Simulation summary

[rev-vdW-DF2] Cs2Ag2HfSe2S2 in C2 (remark: doubtful): hole effective mass (harmonic mean over directions) = 0.892 m0